Within r2SCAN, Sc3GaO6 (space group R-3) is found to have a low-frequency dielectric constant of 13.9.
Within r2SCAN, LiVF₆ (space group #12) (+1.2% uniaxial strain along [001]) is found to have a low-frequency dielectric constant of 7.3.
LiAgIn2Se3S (space group P1) was studied in PBEsol (remark: doubtful), where its low-frequency dielectric constant equals 10.4.
K₂LaYO₄ (space group #10) (+1.12% shear strain between [010] and [001]) was studied in r2SCAN, where its low-frequency dielectric constant equals 16.1.